a-InGaZnO$_4$ (cooling rate 270 K/ps), In atom (with a share of the trapped electrons; neighbours O at 2.07, 2.07 and 2.14 Å; nearest metal In at 2.66 Å; 2.84 Å from the defect) at an O vacancy holding one H (charge -1; as H on metal; the missing O was bonded to 1 In, 1 Ga and 1 Zn; nearest metals Zn at 1.5 Å, Ga at 2.0 Å, In at 2.8 Å, In at 3.2 Å and Ga at 3.3 Å) by r2SCAN (remark: a learned potential made the glass; it may ionize in a larger cell; metals trap two of the electrons, and in HSE06 such forms are almost never as stable as charge +1) → Δn$_s$ in the atomic sphere relative to the same atom without the defect 0.15